DFT results

Formula  Symmetry  Method  Rigid-layer exfoliation energy [meV/Å²]  Basal spacing of the crystal [Å]  Minimum interlayer atom–atom distance [Å]
C7H7N2O8Pr  P-1  r2SCAN+rVV10  42.8  6.18  1.72